NdTiTaO6 in Pmc21 | hybrid DFT (HSE06) (remark: 4f levels left out) | calculated smallest direct band-gap energy E_g,dir 4.58 eV
(H3O)Ge2H2Br in P3m1, no. 156 | r²SCAN+rVV10 | formation energy from the elements -0.37 eV atom⁻¹